Simulation summary

| Formula | Space group | Functional | Result |
|---|---|---|---|
| SnLa₂CaO | #123 | DFT-PBEsol | resistivity times mean free path, ρλ (in the basal plane) 14.11 10⁻¹⁶ Ω m²; resistivity times mean free path, ρλ (along c) 13.86 10⁻¹⁶ Ω m²; Poisson's ratio (Hill average) 0.282; longitudinal speed of sound in a polycrystal 4.369 km/s; transverse speed of sound in a polycrystal 2.406 km/s; elastic Debye temperature 276.8 K |
| Nb2Rh | I4/mcm | DFT-PBEsol | resistivity times mean free path, ρλ (in the basal plane) 14.45 10⁻¹⁶ Ω m²; resistivity times mean free path, ρλ (along c) 14.60 10⁻¹⁶ Ω m²; Poisson's ratio (Hill average) 0.361; longitudinal speed of sound in a polycrystal 5.678 km/s; transverse speed of sound in a polycrystal 2.645 km/s; elastic Debye temperature 346.7 K |
| PdIr | #166 | DFT (r2SCAN) | resistivity times mean free path, ρλ (in the basal plane) 4.845 10⁻¹⁶ Ω m²; resistivity times mean free path, ρλ (along c) 4.446 10⁻¹⁶ Ω m² |
| TaVCO | #187 | DFT (r2SCAN) | resistivity times mean free path, ρλ (in the basal plane) 11.96 10⁻¹⁶ Ω m²; resistivity times mean free path, ρλ (along c) 9.030 10⁻¹⁶ Ω m² |